We ran GGA-PBE on orthorhombic chromium beryllium boride (Cr4BeB4) (Immm) and found that its density is 5.74 g/cm³, its energy above competing phases is 13 meV/atom, its cohesive energy is 5.49 eV/atom and its states at Fermi level is 0.51 per eV per atom.
We ran GGA-PBE on orthorhombic tantalum rhenium silicide (TaReSi) (Ima2) and found that its bulk modulus is 256 GPa.